orthorhombic TiSi2 in Fddd, no. 70, suspended (001)-oriented film, 1.07 nm in thickness,, slab of 5 atomic planes plus an ordered array of 5.1 chlorine adatoms per nm² on the upper face, indexed with a shortest and c longest
functional: r²SCAN
height of Cl above the film's highest atom: 2.24 Å
shortest distance from adsorbed Cl to Ti: 2.24 Å